DFT results

| formula | symmetry | theory | optical transition energy (median) [eV] |
|---|---|---|---|
| As2 Mg1 P2 | No. 14 | evGW0@r2SCAN | 4.896 |